* a-As2Se3, reaction As-As + H2 → As-H + H-As of one molecule with one As-As bond, at one 2.54 Å bond picked as typical, with the attacked As bonded to 2 Se and 1 As, and the leaving As to 2 Se and 1 As at angles of 86° and 96° to the bond, with the molecule beside it, before it reacts: r2SCAN+rVV10 (remark: a learned potential made the glass) Bader charge of the attacked As 0.35 e, Bader charge of the leaving As 0.37 e, Bader charge of the molecule's attacking H -0.04 e, Bader charge of the transferred H 0.01 e